First-principles data

Formula, Symmetry, System, Method, Remark, "E_ads(dissociated NH3, adjacent fragments, r2SCAN) [eV]"
Zr2Te3, R-3, (2-1-13) surface, r²SCAN, "on the Zr2Te3 side of (2−1−13), N next to Zr, H to Te", 0.27
LaZn3In, Cmme, (110) surface, r²SCAN, "on (110), next to La and Zn", -0.94
BaCaBi3, Pnna, (110) surface, r²SCAN, "on (110), N next to Ba and Ca, H to Bi", 0.01
Eu3PbO, Pm-3m, (100) surface, r²SCAN, "on the Eu2O side of (100), N next to Eu, H to O", 0.12
tetragonal Sc2NbN3, "I4/mmm, tetragonal", (001) surface plane, r²SCAN, "on (001), N next to Sc, H to N", 0.00
ZrCu5B2, Immm, (103) surface, r²SCAN, "on (103), N next to Cu and Zr, H to B and Zr", -1.68
hexagonal Sc3Bi2Se, "P6_3/mmc, hexagonal", (10-10) surface plane, r²SCAN, "on (10−10), next to Sc", -3.02
cubic Mn2FeGe, "F-43m, cubic", (110) surface plane, r²SCAN, "on (110), N next to Mn, H to Fe and Mn", -1.43
orthorhombic LaAu, "Cmcm, orthorhombic", (010) surface plane, r²SCAN, "on (010), next to La", -1.80
Co4InGe6, I-42m, (001) surface, r²SCAN, "on (001), N next to Ge and In, H to Co", -0.71
NaBa3O, P63/mmc, (21-30) surface, r²SCAN, "on (21−30), N next to Ba, H to Ba and Na", -2.13
tetragonal Ba2Nb5O9, "P4/mmm, tetragonal", (001) surface plane, r²SCAN, "on the BaO side of (001), N next to Ba, H to O", -0.22
Hf3Ni4Ge4, Immm, (121) surface, r²SCAN, "on (121), next to Hf and Ni", -2.03
ZrInAl, I41/amd, (001) surface, r²SCAN, "on (001), next to In and Zr", -0.13
cubic TiNbRe2, "Fm-3m, cubic", (110) surface plane, r²SCAN, "on (110), N next to Re and Ti, H to Nb, Re and Ti", -2.23
tetragonal PbLaO, "P4/nmm, tetragonal", (102) surface plane, r²SCAN, "on (102), N next to La, H to O", -0.52
Zr2Zn3Al, Pmm2, (111) surface, r²SCAN, "on the ZnAl side of (111), next to Zn and Zr", -1.95
tetragonal ScZr4N4, "I4/m, tetragonal", (310) surface plane, r²SCAN, "on (310), next to Sc and Zr", -2.15
rhombohedral Fe3ZnC, "R-3m, rhombohedral", (10-11) surface plane, r²SCAN, "on the FeZn side of (10−11), next to Fe and Zn", -1.26
rhombohedral Ti4C3N, "R-3m, rhombohedral", (01-18) surface plane, r²SCAN, "on (01−18), N next to Ti, H to C", -0.12
orthorhombic Ta6Cr3Co3C2, "Imm2, orthorhombic", (101) surface plane, r²SCAN, "on the TaCo side of (101), next to Co and Ta", -2.36
tetragonal SmTiNi, "P4/nmm, tetragonal", (001) surface plane, r²SCAN, "on (001), N next to Sm, H to Ni, Sm and Ti", -2.10
tetragonal Sr2Zn5Si3, "P4mm, tetragonal", (101) surface plane, r²SCAN, "on the second side of (101), N next to Sr, H to Si", -0.87
rhombohedral CeSiO, "R-3m, rhombohedral", (10-14) surface plane, r²SCAN, "on (10−14), N next to Ce, H to O", -0.26